Simulation summary

We ran DFT-PBEsol on Be₆S₅O [P31m] and found that its cell volume per atom is 12.7 Å^3/atom.